First-principles data

* Ba4TeI4 in C2/m, (010) surface, film thickness 4.9 Å: GGA-PBEsol E_vac − E_F 2.28 eV
* Co3Sc2Si in P6_3/mmc, (10-10) surface, film thickness 12.9 Å: r2SCAN meta-GGA E_vac − E_F 3.60 eV